{"compound": "am-InGaZnO4", "system": "O atom (bonded to 1 In and 2 Zn; 2.83 Å from the defect) at an O vacancy holding one H (charge -1; as H on metal; the missing O was bonded to 3 In and 1 Ga; nearest metals Ga at 2.0 Å, Ga at 2.2 Å, In at 2.3 Å, In at 2.3 Å and In at 2.9 Å)", "method": "r²SCAN", "remark": "not checked against measurements; a learned potential made the glass; metals trap two of the electrons, and in HSE06 such forms are almost never as stable as charge +1; includes a lasting rearrangement of the glass; without the cell's charged background, about 0.2 eV higher per unit of positive charge; with the core hole its sign may differ", "O 1s BE shift (initial state only) vs. mean O BE of the defect-free film [eV]": -0.62, "defect-induced initial-state shift in the O 1s binding energy of the same atom [eV]": 0.09}